DFT results

| formula | symmetry | case | theory | remark | formation energy [eV/atom] |
|---|---|---|---|---|---|
| TaGe2Sb | R3m | - | DFT-PBE | doubtful: it includes the strain energy of another functional's geometry | 0.26 |
| Mg2CdZn3O6 | Cm | - | DFT-PBEsol | - | -1.77 |
| ordered PdSi0.5Ge0.5 | P2_1 | - | PET-OMat-S (machine-learned potential) | - | -0.37 |
| Ti3V2Si3 | P6_3/mcm | - | optB88-vdW | - | -0.66 |
| ThPb | R-3m | - | MACE-MPA-0 (machine-learned potential) | - | -0.20 |
| boron arsenide (BAs) | P6_3/mmc | sheet, 1-layer | DFT (r2SCAN) | doubtful: it includes the strain energy of another functional's geometry | 0.32 |
| HfSnS2Se2 | Pm | - | DFT (LDA) | doubtful: it includes the strain energy of another functional's geometry | -0.91 |
| Pb4SnSe5 | R-3m | - | DFT-PBEsol | - | -0.52 |
| ScTaN2O | Cmmm | - | MACE-MPA-0+D3(BJ) (machine-learned potential) | - | -1.98 |
| Na12Zn2SeS7 | P3m1 | - | DFT-PBEsol | - | -1.05 |
| InGaAsP | Pmc21 | - | DFT-PBE | - | -0.29 |
| CdTl4As4Se | R3m | - | MACE-MPA-0+D3(BJ) (machine-learned potential) | - | 0.04 |